[LAK] niobium molybdenum oxide (NbMoO5) (#38): net magnetic moment μ = 0.13 μB/atom